Relaxed structures from a DFT study of these cases:
- interstitial O in NbB2 (P6/mmm)
- a neutral B vacancy in NbB2 (P6/mmm)
- O trapped at a vacancy of B in NbB2 (P6/mmm)
- a neutral Nb vacancy in NbB2 (P6/mmm)
- O trapped at a vacancy of Nb in NbB2 (P6/mmm)
- O migration by the interstitial mechanism in NbB2 (P6/mmm)

They can include metastable forms, forms that only their symmetry keeps from distorting, and reference structures, such as a clean host or a free molecule. Many lattices were held, and may come from another functional. Learned potentials proposed many of the starting structures, and made any amorphous part.

A supercell (128 B, 64 Nb and 1 O atoms), relaxed in r2SCAN:
193
Lattice="6.2285 -10.788 0 -6.2285 -10.788 0 0 0 -13.3528" pbc="T T T"
O -0.001 -18.88 -12.298
B -1.57 -17.002 -11.652
B 1.569 -17.001 -11.652
B -1.568 -15.242 -11.671
B 1.568 -15.242 -11.67
B -3.12 -14.378 -11.68
B 0 -14.369 -11.667
B 3.119 -14.378 -11.68
B -3.109 -12.592 -11.68
B 0 -12.574 -11.68
B 3.108 -12.592 -11.68
B -4.661 -11.728 -11.67
B -1.561 -11.681 -11.681
B 1.56 -11.681 -11.681
B 4.66 -11.728 -11.67
B -4.66 -9.969 -11.652
B 4.659 -9.969 -11.652
B -1.568 -9.882 -11.684
B 1.567 -9.883 -11.684
B -3.158 -8.985 -11.688
B 0 -8.983 -11.688
B 3.157 -8.986 -11.688
B -3.158 -7.197 -11.688
B 0 -7.199 -11.688
B 3.157 -7.197 -11.688
B -1.568 -6.3 -11.684
B 1.567 -6.3 -11.684
B -1.561 -4.501 -11.681
B 1.56 -4.501 -11.681
B 0 -3.608 -11.68
B 0 -1.813 -11.667
B -0.001 -20.095 -11.574
B 0 -17.664 -11.574
Nb -3.115 -16.177 -10.005
Nb 3.114 -16.177 -10.004
Nb -1.561 -13.473 -10.003
Nb 1.56 -13.473 -10.003
Nb -3.114 -10.793 -10.004
Nb 0 -10.782 -10.009
Nb 3.114 -10.793 -10.005
Nb -1.561 -8.091 -10.025
Nb 1.561 -8.091 -10.025
Nb 0 -5.4 -10.009
Nb -1.561 -2.709 -10.003
Nb 1.56 -2.709 -10.003
Nb 0 -16.105 -9.895
Nb -4.644 -8.091 -9.898
Nb 4.643 -8.091 -9.9
Nb -0.001 -0.077 -9.895
B -0.001 -19.786 -8.316
B -0.001 -17.972 -8.316
B -1.562 -17.07 -8.331
B 1.561 -17.07 -8.331
B -1.567 -15.266 -8.319
B 1.566 -15.266 -8.319
B -3.117 -14.383 -8.332
B -0.001 -14.364 -8.317
B 3.116 -14.383 -8.332
B -3.112 -12.588 -8.332
B -0.001 -12.575 -8.337
B 3.112 -12.588 -8.332
B -4.662 -11.704 -8.319
B -1.555 -11.684 -8.335
B 1.554 -11.684 -8.335
B 4.661 -11.704 -8.319
B -4.667 -9.9 -8.331
B -1.555 -9.888 -8.342
B 1.554 -9.888 -8.342
B 4.666 -9.9 -8.331
B -3.107 -8.993 -8.332
B 0 -8.988 -8.348
B 3.107 -8.993 -8.332
B -3.107 -7.189 -8.332
B 0 -7.194 -8.348
B 3.107 -7.189 -8.332
B -1.555 -6.294 -8.342
B 1.554 -6.294 -8.342
B -1.555 -4.498 -8.335
B 1.554 -4.498 -8.335
B 0 -3.607 -8.337
B 0 -1.818 -8.317
Nb -0.001 -16.176 -6.671
Nb -1.553 -13.478 -6.663
Nb 1.552 -13.478 -6.663
Nb -3.11 -10.792 -6.664
Nb -0.001 -10.788 -6.666
Nb 3.109 -10.792 -6.664
Nb -4.668 -8.091 -6.688
Nb -1.561 -8.091 -6.678
Nb 1.56 -8.091 -6.678
Nb 4.668 -8.091 -6.688
Nb -3.11 -5.39 -6.664
Nb 0 -5.394 -6.667
Nb 3.109 -5.39 -6.664
Nb -1.553 -2.704 -6.663
Nb 1.552 -2.704 -6.663
Nb -0.001 -0.006 -6.671
B -0.001 -19.774 -5.007
B -0.001 -17.984 -5.007
B -1.555 -17.085 -5.009
B 1.554 -17.085 -5.009
B -1.555 -15.285 -5.006
B 1.554 -15.284 -5.006
B -3.114 -14.384 -5.008
B -0.001 -14.386 -5.003
B 3.113 -14.384 -5.008
B -3.115 -12.586 -5.008
B -0.001 -12.585 -5.005
B 3.114 -12.586 -5.008
B -4.675 -11.685 -5.006
B -1.556 -11.686 -5.008
B 1.556 -11.686 -5.008
B 4.674 -11.686 -5.006
B -4.674 -9.885 -5.009
B -1.556 -9.889 -5.012
B 1.555 -9.889 -5.012
B 4.673 -9.885 -5.009
B -3.119 -8.988 -5.015
B 0 -8.99 -5.021
B 3.118 -8.988 -5.015
B -3.119 -7.194 -5.015
B 0 -7.192 -5.021
B 3.118 -7.194 -5.015
B -1.556 -6.293 -5.012
B 1.555 -6.293 -5.012
B -1.556 -4.496 -5.008
B 1.556 -4.496 -5.009
B 0 -3.597 -5.005
B -0.001 -1.796 -5.003
Nb -1.559 -13.478 -3.352
Nb 1.558 -13.478 -3.352
Nb -3.113 -10.791 -3.359
Nb 0 -10.79 -3.356
Nb 3.111 -10.791 -3.359
Nb -1.543 -8.091 -3.371
Nb 1.542 -8.091 -3.371
Nb -3.112 -5.391 -3.359
Nb -0.001 -5.392 -3.356
Nb 3.111 -5.391 -3.359
Nb -1.559 -2.704 -3.352
Nb 1.558 -2.704 -3.352
Nb 0 -16.168 -3.322
Nb -4.667 -8.091 -3.342
Nb 4.666 -8.091 -3.341
Nb 0 -0.015 -3.322
B 0 -19.782 -1.669
B 0 -17.976 -1.669
B -1.568 -17.066 -1.696
B 1.568 -17.066 -1.696
B -1.566 -15.27 -1.684
B 1.566 -15.27 -1.684
B -3.117 -14.382 -1.676
B 0 -14.365 -1.684
B 3.116 -14.382 -1.676
B -3.112 -12.588 -1.676
B -0.001 -12.58 -1.672
B 3.112 -12.588 -1.676
B -4.663 -11.7 -1.684
B -1.554 -11.688 -1.678
B 1.553 -11.688 -1.678
B 4.662 -11.7 -1.684
B -4.661 -9.904 -1.696
B -1.547 -9.893 -1.684
B 1.546 -9.893 -1.684
B 4.66 -9.904 -1.696
B -3.078 -9.001 -1.72
B -0.001 -8.988 -1.678
B 3.077 -9.001 -1.72
B -3.078 -7.181 -1.72
B -0.001 -7.194 -1.678
B 3.077 -7.181 -1.72
B -1.547 -6.29 -1.684
B 1.546 -6.29 -1.684
B -1.554 -4.494 -1.678
B 1.553 -4.494 -1.678
B 0 -3.602 -1.672
B 0 -1.817 -1.684
Nb -4.525 -8.09 -0.209
Nb 4.524 -8.091 -0.209
Nb -3.121 -16.165 -0.005
Nb 3.12 -16.165 -0.004
Nb 0 -16.127 -0.033
Nb -1.553 -13.484 0
Nb 1.552 -13.484 0
Nb -3.109 -10.805 -0.004
Nb -0.001 -10.778 -0.002
Nb 3.107 -10.806 -0.004
Nb -1.569 -8.091 -0.005
Nb 1.568 -8.091 -0.005
Nb 0 -5.404 -0.002
Nb -1.554 -2.698 0
Nb 1.553 -2.698 0
Nb -0.001 -0.056 -0.033

A supercell (127 B, 64 Nb and 1 O atoms), relaxed in r2SCAN:
192
Lattice="6.2285 -10.788 0 -6.2285 -10.788 0 0 0 -13.3528" pbc="T T T"
Nb 4.631 -13.513 -13.341
Nb -3.068 -10.759 -13.314
Nb 0.002 -10.787 -13.342
Nb 6.186 -10.745 -13.274
Nb -4.667 -8.081 -13.347
Nb -1.554 -8.091 -13.349
Nb 1.558 -8.092 -13.343
Nb -0.009 -5.414 -13.35
Nb 1.572 -2.76 -13.27
B -0.008 -19.762 -11.671
B -0.006 -17.975 -11.683
B -1.561 -17.082 -11.686
B 1.554 -17.077 -11.681
B -1.559 -15.289 -11.68
B 1.555 -15.284 -11.685
B -3.106 -14.398 -11.671
B -0.001 -14.387 -11.682
B 3.118 -14.382 -11.702
B -3.108 -12.587 -11.679
B -0.001 -12.588 -11.677
B 3.11 -12.582 -11.683
B -4.67 -11.685 -11.71
B -1.548 -11.688 -11.671
B 1.556 -11.685 -11.678
B 4.659 -11.692 -11.683
B -4.67 -9.881 -11.679
B -1.548 -9.882 -11.664
B 1.557 -9.885 -11.678
B 4.667 -9.88 -11.683
B -3.11 -8.979 -11.672
B 0.004 -8.986 -11.677
B 3.117 -8.984 -11.681
B -3.115 -7.189 -11.678
B 0.001 -7.193 -11.677
B 3.119 -7.188 -11.685
B -1.558 -6.295 -11.679
B 1.563 -6.295 -11.68
B -1.558 -4.502 -11.683
B 1.561 -4.504 -11.682
B -0.01 -3.604 -11.683
B -0.009 -1.804 -11.72
Nb 1.557 -18.874 -10.012
Nb 0.001 -16.182 -10
Nb 3.112 -16.18 -10.009
Nb -1.556 -13.487 -10.008
Nb 1.557 -13.486 -10.019
Nb -3.111 -10.786 -10.016
Nb 0.005 -10.785 -10.008
Nb 3.114 -10.786 -10.012
Nb 6.228 -10.786 -10.04
Nb -1.553 -8.086 -10.003
Nb 1.559 -8.091 -10.008
Nb 4.668 -8.085 -9.995
Nb 0.001 -5.396 -10.012
Nb 3.116 -5.398 -9.992
Nb -1.558 -2.696 -10.01
Nb 1.555 -2.695 -10.037
B 0.002 -19.787 -8.344
B 0.002 -17.982 -8.345
B -1.556 -17.08 -8.343
B 1.558 -17.08 -8.346
B -1.559 -15.278 -8.345
B 1.556 -15.281 -8.347
B -3.12 -14.376 -8.344
B 0.002 -14.384 -8.346
B 3.117 -14.381 -8.346
B -3.121 -12.586 -8.348
B 0.002 -12.585 -8.346
B 3.116 -12.586 -8.346
B -4.676 -11.688 -8.348
B -1.557 -11.686 -8.347
B 1.56 -11.686 -8.345
B 4.678 -11.686 -8.347
B -4.676 -9.892 -8.349
B -1.559 -9.889 -8.348
B 1.559 -9.886 -8.348
B 4.678 -9.895 -8.345
B -3.116 -8.991 -8.347
B 0.004 -8.986 -8.347
B 3.116 -8.991 -8.345
B -3.115 -7.189 -8.346
B 0.002 -7.189 -8.347
B 3.112 -7.192 -8.341
B -1.556 -6.288 -8.345
B 1.556 -6.29 -8.346
B -1.555 -4.491 -8.345
B 1.554 -4.485 -8.345
B 0.004 -3.591 -8.347
B 0.002 -1.796 -8.347
Nb -1.555 -18.879 -6.686
Nb 1.557 -18.871 -6.682
Nb 0.002 -16.18 -6.688
Nb 3.112 -16.175 -6.681
Nb -1.553 -13.486 -6.687
Nb 1.559 -13.487 -6.673
Nb -6.228 -10.786 -6.662
Nb -3.117 -10.787 -6.678
Nb 0.002 -10.784 -6.684
Nb 3.111 -10.786 -6.683
Nb -1.552 -8.09 -6.689
Nb 1.556 -8.091 -6.683
Nb 0 -5.399 -6.68
Nb 3.112 -5.392 -6.687
Nb -1.554 -2.695 -6.68
Nb 1.556 -2.695 -6.663
B -0.006 -19.776 -5.009
B -0.005 -17.976 -5.009
B -1.56 -17.082 -5.005
B 1.556 -17.076 -5.011
B -1.559 -15.286 -5.01
B 1.559 -15.281 -5.005
B -3.117 -14.388 -5.01
B 0.001 -14.386 -5.013
B 3.125 -14.378 -4.988
B -3.108 -12.581 -5.014
B 0 -12.587 -5.016
B 3.114 -12.581 -5.006
B -4.668 -11.684 -4.999
B -1.549 -11.687 -5.025
B 1.556 -11.687 -5.017
B 4.663 -11.69 -5.003
B -4.666 -9.883 -5.016
B -1.552 -9.884 -5.026
B 1.554 -9.886 -5.02
B 4.667 -9.884 -5.013
B -3.109 -8.98 -5.023
B 0.001 -8.988 -5.017
B 3.114 -8.984 -5.014
B -3.114 -7.188 -5.015
B 0 -7.195 -5.019
B 3.118 -7.188 -5.006
B -1.558 -6.294 -5.015
B 1.562 -6.296 -5.013
B -1.555 -4.497 -5.005
B 1.558 -4.502 -5.012
B -0.008 -3.601 -5.002
B -0.005 -1.8 -4.962
Nb -3.087 -10.771 -3.388
Nb 0 -10.787 -3.354
Nb 6.19 -10.734 -3.436
Nb 1.555 -8.093 -3.354
Nb -0.004 -5.417 -3.353
Nb 1.586 -2.757 -3.438
Nb 0 -16.18 -3.341
Nb -1.545 -13.488 -3.342
Nb 1.552 -13.485 -3.342
Nb 4.665 -13.49 -3.308
Nb 3.093 -10.778 -3.347
Nb -4.665 -8.081 -3.348
Nb -1.556 -8.092 -3.345
Nb 4.668 -8.091 -3.315
Nb -3.117 -5.397 -3.336
Nb 3.112 -5.395 -3.315
B 0.012 -19.803 -1.68
B 0 -17.988 -1.672
B -1.561 -17.083 -1.671
B 1.554 -17.083 -1.67
B -1.564 -15.279 -1.672
B 1.553 -15.284 -1.671
B -3.132 -14.358 -1.68
B -0.003 -14.383 -1.67
B 3.109 -14.385 -1.668
B -3.048 -12.564 -1.675
B 0.004 -12.586 -1.671
B 3.09 -12.587 -1.668
B -1.525 -11.68 -1.672
B 1.54 -11.685 -1.672
B 4.547 -11.655 -1.699
B -4.443 -11.553 -1.691
B -1.548 -9.883 -1.676
B 1.555 -9.889 -1.672
B 4.679 -9.919 -1.68
B -4.623 -9.841 -1.673
B -3.095 -8.965 -1.671
B 0.003 -8.989 -1.671
B 3.109 -8.985 -1.672
B -3.115 -7.188 -1.67
B 0 -7.192 -1.671
B 3.114 -7.191 -1.67
B -1.565 -6.309 -1.672
B 1.559 -6.299 -1.671
B -1.571 -4.516 -1.668
B 1.535 -4.472 -1.678
B -0.036 -3.725 -1.695
O 0.629 -1.442 -1.357
Nb -0.005 -16.183 0
Nb -1.548 -13.486 0.001
Nb 1.547 -13.485 -0.001
Nb 3.096 -10.785 -0.007
Nb 4.678 -8.109 -0.025
Nb -3.12 -5.403 -0.005
Nb 3.105 -5.38 -0.022

A supercell (128 B, 63 Nb and 1 O atoms), relaxed in r2SCAN:
192
Lattice="6.2285 -10.788 0 -6.2285 -10.788 0 0 0 -13.3528" pbc="T T T"
Nb 1.565 -13.479 -13.351
Nb 4.689 -13.447 -13.338
Nb -0.003 -5.38 -13.347
O -5.626 -9.746 -12.654
B -0.177 -19.793 -11.703
B -0.015 -18.009 -11.706
B -1.566 -17.084 -11.679
B 1.55 -17.1 -11.696
B -1.555 -15.293 -11.685
B 1.558 -15.292 -11.689
B -3.104 -14.401 -11.673
B 0.005 -14.394 -11.687
B 3.117 -14.382 -11.678
B -3.09 -12.621 -11.668
B 0.007 -12.592 -11.679
B 3.129 -12.575 -11.678
B -1.551 -11.695 -11.667
B 1.56 -11.685 -11.677
B 4.705 -11.65 -11.712
B -4.598 -10.053 -11.7
B -1.558 -9.899 -11.679
B 1.537 -9.89 -11.675
B -3.132 -9.018 -11.702
B -0.011 -8.991 -11.682
B 3.071 -8.987 -11.67
B -3.129 -7.208 -11.695
B -0.012 -7.192 -11.688
B 3.101 -7.191 -11.666
B -1.568 -6.296 -11.688
B 1.548 -6.29 -11.682
B -1.56 -4.49 -11.68
B 1.554 -4.49 -11.678
B 0.001 -3.576 -11.678
B 0.014 -1.749 -11.713
B -4.626 -11.768 -11.635
B 4.578 -9.89 -11.636
Nb -0.002 -16.201 -10.021
Nb -1.548 -13.504 -10.004
Nb 1.561 -13.493 -10.017
Nb 4.663 -13.496 -10.006
Nb -3.079 -10.819 -9.952
Nb -0.001 -10.797 -10.001
Nb 3.095 -10.792 -9.985
Nb -4.693 -8.129 -10.023
Nb -1.57 -8.099 -10.018
Nb 1.537 -8.091 -10.006
Nb 4.629 -8.078 -9.957
Nb -3.125 -5.412 -10.016
Nb -0.008 -5.39 -10.022
Nb 3.107 -5.399 -10.002
Nb 1.565 -2.716 -9.988
Nb -0.018 -0.03 -9.94
B -0.005 -17.985 -8.352
B 1.553 -17.089 -8.353
B -3.119 -8.998 -8.351
B -3.121 -7.199 -8.351
B -0.008 -19.783 -8.338
B -1.562 -17.079 -8.334
B -1.555 -15.291 -8.342
B 1.556 -15.289 -8.349
B -3.115 -14.396 -8.336
B 0.002 -14.395 -8.341
B 3.112 -14.391 -8.346
B -3.112 -12.604 -8.329
B 0 -12.594 -8.339
B 3.107 -12.595 -8.341
B -4.672 -11.7 -8.335
B -1.556 -11.696 -8.339
B 1.549 -11.698 -8.334
B 4.662 -11.696 -8.331
B -4.674 -9.899 -8.339
B -1.555 -9.891 -8.333
B 1.547 -9.893 -8.338
B 4.66 -9.894 -8.335
B -0.009 -8.993 -8.341
B 3.098 -8.995 -8.332
B -0.011 -7.193 -8.341
B 3.108 -7.193 -8.341
B -1.564 -6.298 -8.348
B 1.549 -6.297 -8.34
B -1.562 -4.5 -8.346
B 1.552 -4.506 -8.335
B -0.005 -3.606 -8.343
B -0.004 -1.811 -8.33
Nb 1.556 -18.878 -6.688
Nb -0.002 -16.184 -6.668
Nb 3.111 -16.183 -6.683
Nb -1.555 -13.493 -6.67
Nb 1.554 -13.492 -6.669
Nb -3.116 -10.794 -6.678
Nb -0.002 -10.789 -6.669
Nb 3.109 -10.793 -6.675
Nb -1.56 -8.092 -6.673
Nb 1.552 -8.092 -6.675
Nb 4.667 -8.092 -6.676
Nb -0.005 -5.395 -6.665
Nb 3.111 -5.395 -6.671
Nb -1.557 -2.703 -6.668
Nb 1.552 -2.709 -6.673
Nb -0.004 -0.005 -6.667
B 0 -19.775 -5.011
B -0.001 -17.979 -5.01
B -1.56 -17.081 -5.01
B 1.56 -17.078 -5.016
B -1.558 -15.282 -5.005
B 1.562 -15.281 -5.007
B -3.116 -14.383 -5.005
B 0.002 -14.383 -5.009
B 3.117 -14.381 -5.004
B -3.113 -12.586 -5.004
B 0.003 -12.586 -5.006
B 3.116 -12.584 -5.001
B -4.67 -11.685 -5.003
B -1.556 -11.69 -5.011
B 1.561 -11.687 -5.002
B 4.671 -11.684 -5.001
B -4.67 -9.888 -5.011
B -1.557 -9.89 -5.009
B 1.558 -9.888 -5.006
B 4.67 -9.887 -5.002
B -3.114 -8.989 -5.011
B 0 -8.99 -5.008
B 3.112 -8.987 -5.006
B -3.114 -7.187 -5.015
B -0.002 -7.189 -5.01
B 3.111 -7.189 -5.012
B -1.558 -6.289 -5.008
B 1.555 -6.29 -5.005
B -1.559 -4.49 -5.005
B 1.555 -4.49 -5.004
B -0.002 -3.592 -4.998
B 0.001 -1.796 -5.003
Nb 1.562 -18.866 -3.372
Nb 0.001 -16.179 -3.354
Nb 0.004 -10.786 -3.353
Nb -1.556 -8.083 -3.35
Nb -3.116 -16.177 -3.346
Nb 3.118 -16.171 -3.345
Nb -4.666 -13.481 -3.339
Nb -1.558 -13.479 -3.344
Nb 1.569 -13.478 -3.342
Nb 4.674 -13.475 -3.338
Nb -6.227 -10.783 -3.339
Nb -3.101 -10.786 -3.345
Nb 3.112 -10.782 -3.338
Nb 1.56 -8.085 -3.346
Nb 4.663 -8.081 -3.348
Nb -0.001 -5.377 -3.343
B -0.002 -19.769 -1.696
B -0.013 -17.974 -1.698
B -1.561 -17.068 -1.688
B 1.561 -17.07 -1.689
B -1.557 -15.276 -1.676
B 1.562 -15.272 -1.676
B -3.113 -14.376 -1.676
B 0.005 -14.38 -1.673
B 3.124 -14.366 -1.672
B -3.119 -12.58 -1.676
B 0.009 -12.585 -1.673
B 3.135 -12.566 -1.664
B -1.543 -11.691 -1.687
B 1.565 -11.681 -1.672
B -4.665 -9.884 -1.697
B -1.546 -9.888 -1.687
B 1.561 -9.886 -1.676
B -3.105 -8.997 -1.701
B 0.003 -8.984 -1.678
B 3.12 -8.99 -1.677
B -3.107 -7.181 -1.689
B -0.001 -7.183 -1.672
B 3.1 -7.182 -1.689
B -1.552 -6.281 -1.676
B 1.552 -6.283 -1.672
B -1.548 -4.476 -1.673
B 1.554 -4.483 -1.674
B 0.004 -3.566 -1.663
B -4.692 -11.644 -1.611
B 4.712 -11.649 -1.615
B 4.716 -9.884 -1.612
B 0.011 -1.742 -1.613
Nb 1.582 -18.833 -0.129
Nb 0 -16.186 -0.008
Nb 3.125 -16.16 -0.017
Nb -4.67 -13.462 0
Nb -1.551 -13.486 0
Nb -3.041 -10.821 -0.03
Nb 0.007 -10.787 -0.004
Nb 3.13 -10.775 0
Nb -1.565 -8.091 -0.006
Nb 1.551 -8.085 -0.004
Nb 4.603 -8.041 -0.031
Nb 3.107 -5.385 -0.009
